Calculated properties

Formula	Symmetry	Theory	Onset of direct absorption at 1 per μm [eV]	Computed onset above band gap [eV]	Onset of direct absorption at 10 per μm [eV]	Direct absorption at 589 nm [per μm]	Efficiency of an ideal solar cell 0.5 μm thick by direct absorption [%]
EuSiN2	I-42d	r²SCAN shifted to the HSE06 gap	2.75	0.16	2.82	0.00	7.3
Ba2TeO5	C2, no. 5	r²SCAN shifted to the HSE06 gap	4.85	0.73	5.52	0.00	0.0